Simulation summary

crystal & system & theory & remark & change in E_ads with respect to the pristine surface (positive = less strongly bound) [eV] \\
\hline
MoH2Cp2 adsorbed on Mo(110) precovered with 10.3 CO per nm² & 1.75 nm² cell & RPBE//rev-vdW-DF2 & the same calculation in rev-vdW-DF2 missed its lab check on clean surfaces; an adsorbate's ring lies on the surface, and has nearly left its metal; an adsorbed state may be short-lived; it may split as it lands & 4.70 \\
N2O adsorbed on Ir(111) precovered with 7.8 Cl per nm² & 1.03 nm² cell & optB88-vdW//rev-vdW-DF2 & the same calculation in rev-vdW-DF2 missed its lab check on clean surfaces; the search may have missed a lower arrangement of the layer; it binds differently on the clean surface & 0.36 \\
CH3OH adsorbed on Ru(10-15) precovered with 1.2 dmpd per nm² & 1.69 nm² cell, dmpd: 2,4-dimethylpentadienyl & rev-vdW-DF2 & this method missed its lab check on clean surfaces; the clean surface's cell may differ in width & 0.07 \\
HI adsorbed on Al/Ni-terminated NiAl(110) precovered with 7.5 I per nm² & 0.94 nm² cell & r2SCAN+rVV10//rev-vdW-DF2 & the same calculation in rev-vdW-DF2 missed its lab check on clean surfaces; an adsorbed state may be short-lived; it binds differently on the clean surface & 0.04 \\
atomic I adsorbed on Si-terminated C54-TiSi2(111) precovered with 1.7 C6H6 per nm² & A = 1.82 nm² & rev-vdW-DF2 & this method missed its lab check on clean surfaces; the clean surface's cell may differ in width & -0.13 \\
adsorbed SiH2Cl2 on the mixed Ru/Si-terminated (110) surface of CsCl-type RuSi with a precoverage of 14.4 Si atoms per nm² & A = 0.97 nm² & r2SCAN+rVV10//rev-vdW-DF2 & the same calculation in rev-vdW-DF2 missed its lab check on clean surfaces; an adsorbed state may be short-lived; it may split as it lands; it binds differently on the clean surface & 1.51 \\
SiH3N(CH3)2/RhSi(011) (MnP-type, b < a < c setting, Si-terminated) with 7.6 Cl/nm² preadsorbed & A = 1.58 nm² & RPBE//rev-vdW-DF2 & the same calculation in rev-vdW-DF2 missed its lab check on clean surfaces; the layer rearranges into a higher form than its reference, and a lower one may exist; an adsorbed state may be short-lived; it may split as it lands & 1.91 \\
AlH(CH3)2 adsorbed on Al/Co-terminated CoAl(110) precovered with 6.6 Cl per nm² & 0.91 nm² cell & rev-vdW-DF2 & this method missed its lab check on clean surfaces; an adsorbed state may be short-lived; it may split as it lands & 0.58 \\
Si3H8 adsorbed on Si-terminated NbSi2(10-12) precovered with 3.9 N(CH3)2 per nm² & 1.53 nm² cell & optB88-vdW//rev-vdW-DF2 & the same calculation in rev-vdW-DF2 missed its lab check on clean surfaces; an adsorbed state may be short-lived; it may split as it lands; it binds differently on the clean surface & 0.52 \\
IrCl(CO)3 adsorbed on Si-terminated IrSi(011) (axes b < a < c) precovered with 7.6 CH3 per nm² & A = 1.57 nm² & rev-vdW-DF2 & this method missed its lab check on clean surfaces; an adsorbed state may be short-lived; it may split as it lands; it binds differently on the clean surface & 2.48 \\
Mo(N(CH3)2)4 adsorbed on Si-terminated tetragonal MoSi2(112) precovered with 4.8 I per nm² & A = 1.65 nm² & optB88-vdW//rev-vdW-DF2 & the same calculation in rev-vdW-DF2 missed its lab check on clean surfaces; includes a transfer of charge that depends on the cell, and is probably overstated; an adsorbed state may be short-lived; it binds differently on the clean surface & 1.37 \\
adsorbed Si2H6 on Si-terminated Mo3Si(110) carrying 8.9 pre-adsorbed Cl per nm² & A = 1.35 nm² & rev-vdW-DF2 & this method missed its lab check on clean surfaces; an adsorbed state may be short-lived; an adsorbate has partly split; it binds differently on the clean surface & 1.44 \\
H2O adsorbed on Rh(211) precovered with 1.7 hfac per nm² & 1.78 nm² cell, hfac: hexafluoroacetylacetonate & optB88-vdW//rev-vdW-DF2 & the same calculation in rev-vdW-DF2 missed its lab check on clean surfaces; the layer rearranges into a lower form than its reference; the search may have missed a lower arrangement of the layer; the clean surface's cell may differ in width & -0.43 \\
adsorbed SiH3Cl on a CoSi(100) surface terminated by cobalt and silicon and already carrying 2.6 acetylacetonate ligands per square nanometer & 1.56 nm² cell, acac: acetylacetonate & RPBE//rev-vdW-DF2 & the same calculation in rev-vdW-DF2 missed its lab check on clean surfaces; it may split as it lands; the clean surface's cell may differ in width & 1.07 \\
Cu(dmap)2 adsorbed on Al-terminated θ-CuAl2(001) precovered with 2.7 C2H5 per nm² & 1.83 nm² cell, dmap: 1-dimethylamino-2-propoxide & rev-vdW-DF2 & this method missed its lab check on clean surfaces; the surface itself rearranges; an adsorbed state may be short-lived; a bond is so stretched that an adsorbate may be little more than its pieces & 0.09 \\
TiBr4 adsorbed on Al-terminated γ-TiAl(110) precovered with 3.7 CH3CH(CH2)CH3 per nm² & A = 1.37 nm² & RPBE//rev-vdW-DF2 & the same calculation in rev-vdW-DF2 missed its lab check on clean surfaces; the surface itself rearranges; may include the slab's own magnetism; the program warned about an electronic state; an adsorbed state may be short-lived; may include a further rebuilding of the surface; it binds differently on the clean surface & 1.32 \\
SiHI2_ad on the NiSi(111) facet terminated by both Ni and Si and already bearing Cl adatoms at an areal density of 6.9 nm⁻² & A = 1.16 nm² & rev-vdW-DF2 & this method missed its lab check on clean surfaces; an adsorbed state may be short-lived & 1.23 \\
Al(CH3)2Cl adsorbed on Al-terminated RuAl(100) precovered with 6.5 CH3 per nm² & 1.07 nm² cell & optB88-vdW//rev-vdW-DF2 & the same calculation in rev-vdW-DF2 missed its lab check on clean surfaces; an adsorbed state may be short-lived; it binds differently on the clean surface & 1.17 \\